We ran r²SCAN + transition-state theory with r²SCAN vibrations on the Si vacancy on Ni-terminated δ-Ni2Si(100) (lowest-energy termination, no surface reconstruction) (remark: this method missed its lab check on pure metals' adatoms; its lowest form is Ni vacancy plus Ni on Si's site; a lower path may exist; uses lower magnetic states in which it wasn't relaxed) and found that its log10 of the defect diffusivity along [010] in cm²/s at 300 °C is -15.2, its lg(δD) for surface mass transport parallel to [010], δD in cm³/s, T = 100 °C, stoichiometric crystal is -50.0, its lg(δD) for surface mass transport parallel to [010], δD in cm³/s, T = 300 °C, stoichiometric crystal is -36.1 and its lg(δD) for surface mass transport parallel to [010], δD in cm³/s, T = 400 °C, stoichiometric crystal is -32.3.

When interstitial Si in Rh2Si (space group Pnma) is calculated with RPBE + transition-state theory with r²SCAN vibrations (remark: the same calculation in r2SCAN missed its lab check on diffusion in compounds), the log10 of the defect diffusion coefficient along the b axis in cm²/s at 300 °C is -6.5.